Formula; Space group; Case; Theory; Remark; VBM depth below vacuum [eV]
wurtzite silicon carbide; -; (10-10) surface plane, H-passivated thin film, t = 5.4 Å; HSE06@PBE; -; 5.68
ordered Sb2Se1.5Te1.5; -; sheet; r²SCAN; doubtful; 5.09
lithium arsenide; P6/mmm; (11-20) surface plane, 4.5 Å thick film; r²SCAN+D3(BJ); -; 3.47
Sr2ZrTiO6; I4/m; (100) surface plane, 11.2 Å thick film; PBE; -; 5.80